Computed values

r2SCAN gives Fe₁₃Ge₃ (Pm3̄m, #221) a net magnetic moment of 2.1 μB/atom.
vdW-DF-C09 gives Co₄Pt₄Ni (110) (I4/mmm, #139) (11.2 Å film) a net magnetic moment of 1.1 μB/atom.
optB86b-vdW+U gives a 2D sheet of PbMn₂Br₆ (C2/m, #12) (2 layers) a net magnetic moment of 1.1 μB/atom.
PBEsol gives a slab model of the (100) surface of Cr₅Mn (about 13 Å thick ({100} on the underlying cubic axes), with Fe for the outermost Cr) (remark: doubtful) a net magnetic moment of 0.5 μB/atom.
PBEsol gives Mg₆MnGa₂ (101̄0) (P6̄2m, #189) (20.8 Å film) (remark: not the ground state) a net magnetic moment of 0.3 μB/atom.
HISS gives BaV₂F₆ (P3̄1m, #162) (remark: not the ground state) a net magnetic moment of 0.7 μB/atom.
r2SCAN gives L21 TiFe₂Ga (110) (6.1 Å film) a net magnetic moment of 0.9 μB/atom.
HSE06 predicts that the (110) surface of Ir4CoAl5 (P4/mmm) (8.4 Å film) has a net magnetic moment of 0.1 μB/atom.